Crystal & Symmetry & Case & Method & 50% thermal conductivity accumulation frequency at 100 nm grain size [1/cm] & 90% thermal conductivity accumulation frequency at 100 nm grain size [1/cm] \\
\hline
CoZrSbO6 & P4_2nm & at a temperature of 300 K & r²SCAN+U & 97 & 269 \\
KNa2BN2 & I4/mmm & at 300 K & DFT-r2SCAN & 116 & 235 \\
In2GeS & I-42d & at a temperature of 300 K & r²SCAN+rVV10 & 48 & 112 \\
magnesium mercury selenide MgHgSe2 & P2_1/m & at a temperature of 300 K & r²SCAN+rVV10 & 45 & 151 \\
BaY2PdO5 & P4/mbm & at 300 K & DFT-r2SCAN & 95 & 353 \\
half-Heusler ScPdBi & F-43m & at a temperature of 300 K & DFT-r2SCAN & 58 & 97 \\
cadmium vanadium oxide CdVO3 & Pnma & at a temperature of 600 K & r²SCAN+U & 65 & 566 \\
gadolinium sulfide Gd2S3 & Pnma & at a temperature of 300 K & DFT-r2SCAN & 62 & 135 \\
barium titanium selenide Ba2TiSe4 & P2_1/m & at a temperature of 300 K & r²SCAN+rVV10 & 33 & 110 \\
strontium platinum iridium oxide SrPtIrO6 & P312 & at a temperature of 600 K & DFT-r2SCAN & 73 & 193 \\
calcium selenide CaSe2 & I4/mcm & at a temperature of 300 K & DFT-r2SCAN & 71 & 139 \\
SrGa2P2 & R-3m & at 600 K & DFT-r2SCAN & 86 & 145 \\